{"compound": "Zn2CaTeO6", "space_group": "R3, No. 146", "method": "r2SCAN meta-GGA", "Ca-projected mean phonon frequency [1/cm]": 241, "Zn-projected mean phonon frequency [1/cm]": 163, "Te-projected mean phonon frequency [1/cm]": 256, "O-projected mean phonon frequency [1/cm]": 444}
{"compound": "TaCoSr4O8", "space_group": "Cmmm, No. 65", "system": "T = 300 K", "method": "r2SCAN+U", "κ_lat (a axis) [W m⁻¹ K⁻¹]": 7.1, "κL,b [W m⁻¹ K⁻¹]": 5.5, "lattice thermal conductivity along the c axis [W m⁻¹ K⁻¹]": 7.1}
{"compound": "ErTlSe2", "space_group": "R-3m, No. 166", "system": "T = 600 K", "method": "r2SCAN+rVV10", "wavenumber below which vibrational modes carry 50% of the heat current [1/cm]": 37, "wavenumber below which vibrational modes carry 90% of the heat current [1/cm]": 143}
{"compound": "stannite HgCu2GeS4", "system": "T = 300 K", "method": "r2SCAN meta-GGA", "κ_lat (a axis) [W m⁻¹ K⁻¹]": 2.0, "κL,b [W m⁻¹ K⁻¹]": 2.0, "lattice thermal conductivity along the c axis [W m⁻¹ K⁻¹]": 1.1}
{"compound": "MgSr2Sb2", "space_group": "Cmc21, No. 36", "system": "CB electrons", "method": "r2SCAN + spin-orbit coupling", "maximum PF/τ at 300 K with a Seebeck coefficient of at least 100 μV/K in magnitude [×10¹⁰ W/(m K² s)]": 3.6, "maximum PF/τ at 600 K with a Seebeck coefficient of at least 100 μV/K in magnitude [×10¹⁰ W/(m K² s)]": 9.7, "maximum PF/τ at 900 K with a Seebeck coefficient of at least 100 μV/K in magnitude [×10¹⁰ W/(m K² s)]": 20}
{"compound": "HfCuSi2", "space_group": "P4/nmm", "method": "PBEsol + spin-orbit coupling", "Tc with μ* = 0.10 [K]": 0.45, "Tc with μ* = 0.16 [K]": 0.00}
{"compound": "Zr4CO", "space_group": "Pnc2, No. 30", "method": "r2SCAN meta-GGA", "plasma frequency along the a axis [eV]": 2.5, "ħω_p,b [eV]": 1.9, "c-axis plasma frequency [eV]": 2.1}
{"compound": "Ru7Co", "space_group": "P-6m2, No. 187", "method": "r2SCAN meta-GGA", "ΔVZP/V_static [% of volume]": 0.32, "mean atomic volume Vat (T = 300 K) [A^3/atom]": 13.27, "density at 300 K [g/cm³]": 11.99, "bulk modulus K0 in the static approximation [GPa]": 310, "K(T = 0 K) [GPa]": 306, "K(T = 300 K) [GPa]": 301}
{"compound": "GeRuS", "space_group": "Pmn21, No. 31", "system": "T = 600 K", "method": "r2SCAN meta-GGA", "κL ∥ a (within one 100 nm grain) [W m⁻¹ K⁻¹]": 9.1, "b-axis lattice thermal conductivity of a single 100 nm grain [W m⁻¹ K⁻¹]": 5.7, "phonon thermal conductivity in the c direction inside one 100 nm grain [W m⁻¹ K⁻¹]": 5.7}
{"compound": "MgHgO2", "space_group": "R-3m", "system": "at 300 K", "method": "r2SCAN meta-GGA", "median mean free path of heat-carrying phonons [nm]": 40, "median heat-carrier speed [km s⁻¹]": 3.9, "median heat-carrier lifetime [ps]": 15}
{"compound": "NbTiLaO6", "space_group": "C2, No. 5", "system": "CB electrons", "method": "r2SCAN + spin-orbit coupling", "remark": "The electrons are so heavy that they may hop rather than move in bands, which the calculation assumes", "thermopower at 600 K for a doping level of 1e+18 cm⁻³ [μV/K]": -805, "thermopower at 600 K for a doping level of 1e+19 cm⁻³ [μV/K]": -607, "thermopower at 600 K for a doping level of 1e+20 cm⁻³ [μV/K]": -409, "thermopower at 600 K for a doping level of 1e+21 cm⁻³ [μV/K]": -214}
{"compound": "Tl4GeS4", "space_group": "Cc", "method": "r2SCAN + spin-orbit coupling", "equilibrium electron-hole pair density of the undoped crystal at 900 K [cm^-3]": 6.8e+15}